Computed values

We ran r²SCAN+D4 on trigonal ZrBrCl (P-3m1) and found that its formation energy is -1.76 eV atom⁻¹.